DFT results

an isolated neutral He–Sc atom pair (lowest electronic state found, relative to the separated-atom limit) was studied in scalar-relativistic LDA (remark: not checked against measurements), where its pair interaction energy at an interatomic distance of 2 Å equals 0.297 eV, its pair interaction energy at an interatomic distance of 2.2 Å equals 0.224 eV, its pair interaction energy at an interatomic distance of 2.4 Å equals 0.170 eV, its pair interaction energy at an interatomic distance of 2.6 Å equals 0.119 eV, its pair interaction energy at an interatomic distance of 2.8 Å equals 0.076 eV and its pair interaction energy at an interatomic distance of 3 Å equals 0.044 eV.
an isolated neutral Sr–Tl atom pair (lowest electronic state found, relative to the separated-atom limit) was studied in scalar-relativistic Hartree-Fock (remark: not checked against measurements; lacks spin-orbit coupling, which matters here), where its pair interaction energy at an interatomic distance of 1.1 Å equals 182.6 eV, its pair interaction energy at an interatomic distance of 1.2 Å equals 122.9 eV, its pair interaction energy at an interatomic distance of 1.3 Å equals 84.38 eV, its pair interaction energy at an interatomic distance of 1.4 Å equals 58.95 eV, its pair interaction energy at an interatomic distance of 1.5 Å equals 41.76 eV and its pair interaction energy at an interatomic distance of 1.6 Å equals 29.92 eV.
Within scalar-relativistic LDA, an isolated pair of neutral Cu and Rh atoms (lowest electronic state found, relative to the separate atoms) (remark: not checked against measurements) is found to have a pair interaction energy at an interatomic distance of 2.2 Å of -3.066 eV.
Within scalar-relativistic CCSD(T), an isolated neutral Cl–I atom pair (lowest electronic state found, relative to the separated-atom limit) (remark: not checked against measurements) is found to have a pair interaction energy at an interatomic distance of 0.4 Å of 2967.4 eV, a pair interaction energy at an interatomic distance of 0.45 Å of 2161.5 eV, a pair interaction energy at an interatomic distance of 0.5 Å of 1625.5 eV, a pair interaction energy at an interatomic distance of 0.6 Å of 965.0 eV, a pair interaction energy at an interatomic distance of 0.7 Å of 579.7 eV and a pair interaction energy at an interatomic distance of 0.8 Å of 366.6 eV.
an isolated neutral Ca–Pt atom pair (lowest electronic state found, relative to the separated-atom limit) was studied in scalar-relativistic PBE0 (remark: not checked against measurements; lacks spin-orbit coupling, which matters here), where its pair interaction energy at an interatomic distance of 1.6 Å equals 5.215 eV, its pair interaction energy at an interatomic distance of 1.8 Å equals -0.510 eV and its pair interaction energy at an interatomic distance of 2 Å equals -2.731 eV.
Within scalar-relativistic PBE0, an isolated neutral Ga–Tl atom pair (lowest electronic state found, relative to the separated-atom limit) (remark: not checked against measurements) is found to have a pair interaction energy at an interatomic distance of 0.8 Å of 537.9 eV, a pair interaction energy at an interatomic distance of 0.9 Å of 335.1 eV and a pair interaction energy at an interatomic distance of 1 Å of 211.8 eV.
Within scalar-relativistic PBE0, an isolated neutral Au–Bi atom pair (lowest electronic state found, relative to the separated-atom limit) (remark: not checked against measurements) is found to have a pair interaction energy at an interatomic distance of 0.45 Å of 8431.8 eV, a pair interaction energy at an interatomic distance of 0.5 Å of 5893.6 eV, a pair interaction energy at an interatomic distance of 0.6 Å of 3136.2 eV, a pair interaction energy at an interatomic distance of 0.7 Å of 1791.8 eV, a pair interaction energy at an interatomic distance of 0.8 Å of 1062.8 eV and a pair interaction energy at an interatomic distance of 0.9 Å of 651.7 eV.
Within scalar-relativistic r²SCAN, an isolated neutral Si–Cu atom pair (lowest electronic state found, relative to the separated-atom limit) (remark: not checked against measurements) is found to have a pair interaction energy at an interatomic distance of 0.5 Å of 789.4 eV, a pair interaction energy at an interatomic distance of 0.6 Å of 457.9 eV, a pair interaction energy at an interatomic distance of 0.7 Å of 268.6 eV, a pair interaction energy at an interatomic distance of 0.8 Å of 153.3 eV, a pair interaction energy at an interatomic distance of 0.9 Å of 89.32 eV and a pair interaction energy at an interatomic distance of 1 Å of 53.57 eV.
Within scalar-relativistic r²SCAN, an isolated pair of neutral N and Ru atoms (lowest electronic state found, relative to the separate atoms) (remark: not checked against measurements) is found to have a pair interaction energy at an interatomic distance of 1 Å of 27.24 eV, a pair interaction energy at an interatomic distance of 1.1 Å of 12.13 eV, a pair interaction energy at an interatomic distance of 1.2 Å of 3.537 eV, a pair interaction energy at an interatomic distance of 1.3 Å of -1.223 eV and a pair interaction energy at an interatomic distance of 1.4 Å of -3.631 eV.
an isolated neutral Ar–La atom pair (lowest electronic state found, relative to the separated-atom limit) was studied in scalar-relativistic CCSD(T) (remark: not checked against measurements; less sure, as one determinant describes the pair poorly), where its pair interaction energy at an interatomic distance of 2.2 Å equals 2.907 eV.
Within scalar-relativistic r²SCAN, an isolated neutral C–Co atom pair (lowest electronic state found, relative to the separated-atom limit) (remark: not checked against measurements) is found to have a pair interaction energy at an interatomic distance of 0.35 Å of 918.3 eV, a pair interaction energy at an interatomic distance of 0.4 Å of 656.4 eV, a pair interaction energy at an interatomic distance of 0.45 Å of 475.3 eV and a pair interaction energy at an interatomic distance of 0.5 Å of 344.2 eV.
Within scalar-relativistic r²SCAN, an isolated neutral Be–Sn atom pair (lowest electronic state found, relative to the separated-atom limit) (remark: not checked against measurements) is found to have a pair interaction energy at an interatomic distance of 0.125 Å of 9143.1 eV, a pair interaction energy at an interatomic distance of 0.15 Å of 6664.5 eV, a pair interaction energy at an interatomic distance of 0.2 Å of 3958.4 eV, a pair interaction energy at an interatomic distance of 0.25 Å of 2515.4 eV, a pair interaction energy at an interatomic distance of 0.3 Å of 1660.2 eV and a pair interaction energy at an interatomic distance of 0.35 Å of 1138.7 eV.
an isolated neutral K–Kr atom pair (lowest electronic state found, relative to the separated-atom limit) was studied in scalar-relativistic LDA (remark: not checked against measurements), where its pair interaction energy at an interatomic distance of 0.25 Å equals 7531.2 eV, its pair interaction energy at an interatomic distance of 0.3 Å equals 4912.6 eV, its pair interaction energy at an interatomic distance of 0.35 Å equals 3398.1 eV, its pair interaction energy at an interatomic distance of 0.4 Å equals 2448.6 eV, its pair interaction energy at an interatomic distance of 0.45 Å equals 1754.0 eV and its pair interaction energy at an interatomic distance of 0.5 Å equals 1270.9 eV.
Within scalar-relativistic ωB97M-V, an isolated neutral Cu–Nb atom pair (lowest electronic state found, relative to the separated-atom limit) (remark: not checked against measurements) is found to have a pair interaction energy at an interatomic distance of 0.3 Å of 7675.9 eV, a pair interaction energy at an interatomic distance of 0.35 Å of 5150.9 eV, a pair interaction energy at an interatomic distance of 0.4 Å of 3584.0 eV, a pair interaction energy at an interatomic distance of 0.45 Å of 2549.1 eV, a pair interaction energy at an interatomic distance of 0.5 Å of 1866.1 eV and a pair interaction energy at an interatomic distance of 0.6 Å of 1026.6 eV.
an isolated neutral Sr–Hf atom pair (lowest electronic state found, relative to the separated-atom limit) was studied in scalar-relativistic PBE0 (remark: not checked against measurements), where its pair interaction energy at an interatomic distance of 0.35 Å equals 9272.1 eV, its pair interaction energy at an interatomic distance of 0.4 Å equals 6345.9 eV, its pair interaction energy at an interatomic distance of 0.45 Å equals 4476.0 eV, its pair interaction energy at an interatomic distance of 0.5 Å equals 3199.2 eV, its pair interaction energy at an interatomic distance of 0.6 Å equals 1671.1 eV and its pair interaction energy at an interatomic distance of 0.7 Å equals 942.6 eV.
Within scalar-relativistic r²SCAN, an isolated neutral Cl–Cd atom pair (lowest electronic state found, relative to the separated-atom limit) (remark: not checked against measurements) is found to have a pair interaction energy at an interatomic distance of 0.25 Å of 8635.2 eV, a pair interaction energy at an interatomic distance of 0.3 Å of 5761.7 eV, a pair interaction energy at an interatomic distance of 0.35 Å of 3963.7 eV, a pair interaction energy at an interatomic distance of 0.4 Å of 2770.7 eV, a pair interaction energy at an interatomic distance of 0.5 Å of 1480.0 eV and a pair interaction energy at an interatomic distance of 0.6 Å of 866.8 eV.
an isolated neutral La–Ir atom pair (lowest electronic state found, relative to the separated-atom limit) was studied in scalar-relativistic PBE0 (remark: not checked against measurements), where its pair interaction energy at an interatomic distance of 0.9 Å equals 522.1 eV and its pair interaction energy at an interatomic distance of 1 Å equals 319.2 eV.
Within scalar-relativistic MP2, an isolated neutral Ar–Rh atom pair (lowest electronic state found, relative to the separated-atom limit) (remark: not checked against measurements) is found to have a pair interaction energy at an interatomic distance of 1.3 Å of 29.41 eV, a pair interaction energy at an interatomic distance of 1.4 Å of 19.06 eV, a pair interaction energy at an interatomic distance of 1.5 Å of 12.24 eV, a pair interaction energy at an interatomic distance of 1.6 Å of 7.740 eV, a pair interaction energy at an interatomic distance of 1.8 Å of 2.816 eV and a pair interaction energy at an interatomic distance of 2 Å of 0.870 eV.
Within scalar-relativistic r²SCAN, an isolated neutral B–Hf atom pair (lowest electronic state found, relative to the separated-atom limit) (remark: not checked against measurements) is found to have a pair interaction energy at an interatomic distance of 0.45 Å of 771.0 eV, a pair interaction energy at an interatomic distance of 0.5 Å of 560.4 eV and a pair interaction energy at an interatomic distance of 0.6 Å of 314.1 eV.
Within scalar-relativistic CCSD(T), an isolated neutral Al–In atom pair (lowest electronic state found, relative to the separated-atom limit) (remark: not checked against measurements) is found to have a pair interaction energy at an interatomic distance of 1.8 Å of 3.868 eV, a pair interaction energy at an interatomic distance of 2 Å of 0.989 eV, a pair interaction energy at an interatomic distance of 2.2 Å of -0.401 eV and a pair interaction energy at an interatomic distance of 2.4 Å of -0.972 eV.
Within scalar-relativistic PBE0, an isolated pair of neutral Be and Xe atoms (lowest electronic state found, relative to the separate atoms) (remark: not checked against measurements) is found to have a pair interaction energy at an interatomic distance of 1.5 Å of 10.82 eV, a pair interaction energy at an interatomic distance of 1.6 Å of 7.819 eV, a pair interaction energy at an interatomic distance of 1.8 Å of 4.293 eV, a pair interaction energy at an interatomic distance of 2 Å of 2.519 eV, a pair interaction energy at an interatomic distance of 2.2 Å of 1.542 eV and a pair interaction energy at an interatomic distance of 2.4 Å of 0.957 eV.
Within scalar-relativistic r²SCAN, an isolated neutral F–In atom pair (lowest electronic state found, relative to the separated-atom limit) (remark: not checked against measurements) is found to have a pair interaction energy at an interatomic distance of 0.2 Å of 8194.5 eV, a pair interaction energy at an interatomic distance of 0.25 Å of 5047.3 eV, a pair interaction energy at an interatomic distance of 0.3 Å of 3305.8 eV, a pair interaction energy at an interatomic distance of 0.35 Å of 2289.9 eV, a pair interaction energy at an interatomic distance of 0.4 Å of 1650.0 eV and a pair interaction energy at an interatomic distance of 0.45 Å of 1204.5 eV.
an isolated pair of neutral C and Ti atoms (lowest electronic state found, relative to the separate atoms) was studied in scalar-relativistic r²SCAN (remark: not checked against measurements), where its pair interaction energy at an interatomic distance of 0.1 Å equals 9692.8 eV, its pair interaction energy at an interatomic distance of 0.125 Å equals 6803.9 eV, its pair interaction energy at an interatomic distance of 0.15 Å equals 5015.4 eV, its pair interaction energy at an interatomic distance of 0.2 Å equals 2952.7 eV, its pair interaction energy at an interatomic distance of 0.25 Å equals 1850.2 eV and its pair interaction energy at an interatomic distance of 0.3 Å equals 1219.6 eV.
Within scalar-relativistic LDA, an isolated neutral P–P atom pair (lowest electronic state found, relative to the separated-atom limit) (remark: not checked against measurements) is found to have a pair interaction energy at an interatomic distance of 0.4 Å of 1099.2 eV, a pair interaction energy at an interatomic distance of 0.45 Å of 805.4 eV, a pair interaction energy at an interatomic distance of 0.5 Å of 593.0 eV, a pair interaction energy at an interatomic distance of 0.6 Å of 339.1 eV, a pair interaction energy at an interatomic distance of 0.7 Å of 207.7 eV and a pair interaction energy at an interatomic distance of 0.8 Å of 134.1 eV.
an isolated neutral Sc–Mn atom pair (lowest electronic state found, relative to the separated-atom limit) was studied in scalar-relativistic ωB97M-V (remark: not checked against measurements), where its pair interaction energy at an interatomic distance of 0.5 Å equals 998.2 eV, its pair interaction energy at an interatomic distance of 0.6 Å equals 530.3 eV, its pair interaction energy at an interatomic distance of 0.7 Å equals 284.9 eV, its pair interaction energy at an interatomic distance of 0.8 Å equals 161.0 eV, its pair interaction energy at an interatomic distance of 0.9 Å equals 94.54 eV and its pair interaction energy at an interatomic distance of 1 Å equals 56.97 eV.
an isolated neutral Na–K atom pair (lowest electronic state found, relative to the separated-atom limit) was studied in scalar-relativistic PBE0 (remark: not checked against measurements), where its pair interaction energy at an interatomic distance of 0.125 Å equals 10546.7 eV, its pair interaction energy at an interatomic distance of 0.15 Å equals 7728.0 eV, its pair interaction energy at an interatomic distance of 0.2 Å equals 4488.3 eV, its pair interaction energy at an interatomic distance of 0.25 Å equals 2817.0 eV, its pair interaction energy at an interatomic distance of 0.3 Å equals 1892.4 eV and its pair interaction energy at an interatomic distance of 0.35 Å equals 1349.1 eV.
an isolated neutral C–Lu atom pair (lowest electronic state found, relative to the separated-atom limit) was studied in scalar-relativistic r²SCAN (remark: not checked against measurements), where its pair interaction energy at an interatomic distance of 0.2 Å equals 6871.4 eV, its pair interaction energy at an interatomic distance of 0.25 Å equals 4164.4 eV, its pair interaction energy at an interatomic distance of 0.3 Å equals 2706.3 eV, its pair interaction energy at an interatomic distance of 0.35 Å equals 1826.6 eV, its pair interaction energy at an interatomic distance of 0.4 Å equals 1261.9 eV and its pair interaction energy at an interatomic distance of 0.45 Å equals 892.6 eV.
Within scalar-relativistic LDA, an isolated neutral Ar–Xe atom pair (lowest electronic state found, relative to the separated-atom limit) (remark: the same calculation in r2SCAN missed its lab check on noble gases' repulsion below 80 eV) is found to have a pair interaction energy at an interatomic distance of 1.2 Å of 92.29 eV, a pair interaction energy at an interatomic distance of 1.3 Å of 65.02 eV, a pair interaction energy at an interatomic distance of 1.4 Å of 46.49 eV, a pair interaction energy at an interatomic distance of 1.5 Å of 34.10 eV, a pair interaction energy at an interatomic distance of 1.6 Å of 25.47 eV and a pair interaction energy at an interatomic distance of 1.8 Å of 14.34 eV.
an isolated neutral Mg–V atom pair (lowest electronic state found, relative to the separated-atom limit) was studied in scalar-relativistic CCSD(T) (remark: not checked against measurements), where its pair interaction energy at an interatomic distance of 0.45 Å equals 821.3 eV, its pair interaction energy at an interatomic distance of 0.5 Å equals 600.0 eV, its pair interaction energy at an interatomic distance of 0.6 Å equals 346.4 eV, its pair interaction energy at an interatomic distance of 0.7 Å equals 219.8 eV, its pair interaction energy at an interatomic distance of 0.9 Å equals 100.3 eV and its pair interaction energy at an interatomic distance of 1 Å equals 65.33 eV.
Within scalar-relativistic r²SCAN, an isolated neutral Si–Cs atom pair (lowest electronic state found, relative to the separated-atom limit) (remark: not checked against measurements) is found to have a pair interaction energy at an interatomic distance of 0.6 Å of 842.4 eV, a pair interaction energy at an interatomic distance of 0.7 Å of 513.7 eV, a pair interaction energy at an interatomic distance of 0.8 Å of 324.1 eV, a pair interaction energy at an interatomic distance of 0.9 Å of 215.8 eV, a pair interaction energy at an interatomic distance of 1 Å of 149.9 eV and a pair interaction energy at an interatomic distance of 1.1 Å of 106.5 eV.
Within scalar-relativistic MP2, an isolated neutral Ba–Ba atom pair (lowest electronic state found, relative to the separated-atom limit) (remark: not checked against measurements) is found to have a pair interaction energy at an interatomic distance of 2.8 Å of 1.690 eV.
an isolated neutral B–Pt atom pair (lowest electronic state found, relative to the separated-atom limit) was studied in scalar-relativistic Hartree-Fock (remark: not checked against measurements), where its pair interaction energy at an interatomic distance of 0.5 Å equals 614.8 eV, its pair interaction energy at an interatomic distance of 0.6 Å equals 347.3 eV and its pair interaction energy at an interatomic distance of 0.7 Å equals 203.5 eV.